Co4V3TiSi4 (space group Pm, No. 6) by PBEsol => mean density of states in a window of roughly ±0.4 eV centred on EF 0.776 states/eV per atom
Sn2Nb2S7Se (space group P3m1, No. 156) by r2SCAN+D3(BJ) => mean density of states in a window of roughly ±0.4 eV centred on EF 0.448 states/eV per atom
AlNbTiC (space group P-6m2, No. 187) by PBEsol => mean density of states in a window of roughly ±0.4 eV centred on EF 0.365 states/eV per atom, total energy with respect to the P-3m1 configuration with 0% unlike-atom pairs 3.040 meV atom⁻¹
Co3Fe (space group P4/mmm, No. 123) by HISS (remark: not the ground state) => mean density of states in a window of roughly ±0.4 eV centred on EF 0.344 states/eV per atom, spin polarization near EF -32.66 %, highest spin moment of any atom 3.406 Bohr magnetons
Cu2Fe4Ti5Ta (space group I4/mmm, No. 139) by r²SCAN (remark: doubtful: the average over energy may be far from the value at the Fermi level itself, and can even change the other way) => mean density of states in a window of roughly ±0.4 eV centred on EF 0.743 states/eV per atom
Ti3Se5 (space group C2/c, No. 15), +2.4% [010] uniaxial strain by r²SCAN => mean density of states in a window of roughly ±0.4 eV centred on EF 0.690 states/eV per atom, strain-induced change in total energy 3.530 meV atom⁻¹, uniaxial stress σ (positive in tension) 2.437 GPa
Ga10Cu3FeBa2 (space group Cm, No. 8), pressure: 5 GPa by GAM => mean density of states in a window of roughly ±0.4 eV centred on EF 0.392 states/eV per atom
BaAg2IrF8 (space group P2/m), +4.5% biaxial strain in the (100) plane, other dimensions held by PBEsol => mean density of states in a window of roughly ±0.4 eV centred on EF 0.425 states/eV per atom, spin polarization near EF -55.50 %, highest spin moment of any atom 0.461 Bohr magnetons, strain-induced change in total energy 19.75 meV atom⁻¹, mean in-plane stress (negative in compression) 4.145 GPa
In4PdNi7 (space group P-6m2, No. 187) by TASK => mean density of states in a window of roughly ±0.4 eV centred on EF 0.727 states/eV per atom
Pd2AgCo3Sb6 (space group R-3, No. 148) by LDA (VWN) => mean density of states in a window of roughly ±0.4 eV centred on EF 0.654 states/eV per atom
TaSe2 (space group P2_1/c, No. 14) by PBEsol => mean density of states in a window of roughly ±0.4 eV centred on EF 0.551 states/eV per atom
V6TeSe (space group P3), at 3 GPa by PBEsol => mean density of states in a window of roughly ±0.4 eV centred on EF 0.616 states/eV per atom
Sn4Cu2NbZr (space group Cm, No. 8), pressure: 16 GPa by PBEsol => mean density of states in a window of roughly ±0.4 eV centred on EF 0.299 states/eV per atom
Cd7S5SeTe (space group R3m, No. 160), pressure: 6 GPa by HSE06 => mean density of states in a window of roughly ±0.4 eV centred on EF 0.064 states/eV per atom
YSn3 (space group P4/mmm), on the lattice of NpSn3 by r2SCAN+SOC => mean density of states in a window of roughly ±0.4 eV centred on EF 0.442 states/eV per atom
AlGa2N2Sb (space group P6_3mc, No. 186), pressure: 1.5 GPa by LDA (remark: doubtful) => mean density of states in a window of roughly ±0.4 eV centred on EF 0.197 states/eV per atom
NbSe2 (space group P6_3/mmc, No. 194) by r2SCAN-L => mean density of states in a window of roughly ±0.4 eV centred on EF 0.635 states/eV per atom
NiTa (space group Pmma, No. 51) by r²SCAN => mean density of states in a window of roughly ±0.4 eV centred on EF 0.843 states/eV per atom
Ti3CoS6 (space group R-3) by PBEsol => mean density of states in a window of roughly ±0.4 eV centred on EF 0.466 states/eV per atom
Hf3PdSi3 (space group C2/m) by PBEsol => mean density of states in a window of roughly ±0.4 eV centred on EF 0.413 states/eV per atom
Cd5Ru6P (space group Immm, No. 71) by AM05 => mean density of states in a window of roughly ±0.4 eV centred on EF 1.120 states/eV per atom, spin polarization near EF -1.54 %, highest spin moment of any atom 0.422 Bohr magnetons
Mn2IrRh2PtAl2 (space group I-4) by HSEsol => mean density of states in a window of roughly ±0.4 eV centred on EF 0.140 states/eV per atom, spin polarization near EF 20.04 %, highest spin moment of any atom 4.162 Bohr magnetons
Sc4Ni6SnGe3 (space group Pm), at 4.5 GPa by mBEEF => mean density of states in a window of roughly ±0.4 eV centred on EF 0.612 states/eV per atom
WPb3S4Se4 (space group R3m), on the lattice of WSn3S4Se4 by AM05 => mean density of states in a window of roughly ±0.4 eV centred on EF 0.543 states/eV per atom